Calculated properties

We ran r²SCAN on r²SCAN+rVV10 geometries on a free-standing (101) film of 6 cation layers cut from anatase (I41/amd) TiO2 (2×1 cell, bare, doped with 1 Ce for Ti per 39 Å² cell, dopants in the outermost cation layer) (remark: the same calculation in r2SCAN+rVV10 missed its lab check) and found that its energy change on moving Ce from the film's middle to the site, negative if favorable is -1.001 eV per Ce.
When a free-standing (001) slab of polar orthorhombic (Pca21) Hf₀.₅Zr₀.₅O₂ with 6 cation layers (polar axis c, Hf and Zr in alternate planes, 1×2 cell, with 2 × (OH⁻ added on the positive face and H⁺ added on the negative face), doped with 1 Ce for Hf per 53 Å² cell, dopants in the outermost cation layer at the polarization's positive face) is calculated with LDA on r²SCAN+rVV10 geometries (remark: the same calculation in r2SCAN+rVV10 missed its lab check), the energy change on moving Ce from the film's middle to the site, negative if favorable is -0.639 eV per Ce.